r2SCAN+rVV10 run on LiZnTiWO6 (space group R3) finished: magnetization M = 0.10 μB per atom
Boltzmann transport at a constant relaxation time (r2SCAN's bands fitted to HSE06's, with spin-orbit coupling) run on Cs2Te2 (space group Pbam, orthorhombic), temperature: 600, bands: hse06, doping: 21 finished: thermoelectric power for 10²¹ electrons/cm³ at 600 K assuming a constant relaxation time = -108 μV K⁻¹, inertial (conductivity) effective mass at 10²¹ electrons/cm³ and 600 K = 2.14 m₀, n-type Fermi surface complexity factor Nv*K* (10²¹ cm⁻³, 600 K) = 0.9, doping-optimized n-type power factor at 600 K for a 10 fs scattering time = 18.0 μW/(cm K²), maximum n-type power factor along the best axis at 600 K (τ = 10 fs) = 31.0 μW/(cm K²), n-type PF_best/PF_worst at 600 K and the optimal doping for the best axis = 4.9